Within DFT (PBEsol), the trigonal ordered Cd0.5Zn0.5O (11-20) surface in P3m1 (d_slab = 5.1 Å) is found to have a surface energy of 0.8 J m⁻².